DFT results

When a hexagonal MnMoP2(11-20) slab [P63/mmc] (8.0 Å slab) is calculated with GGA-PBEsol (remark: doubtful), the mean density of states in a window of roughly ±0.2 eV centred on EF is 0.805 states/eV per atom, the spin polarisation in the vicinity of the Fermi level is -7.97 % and the largest on-site spin moment is 1.356 μ_B.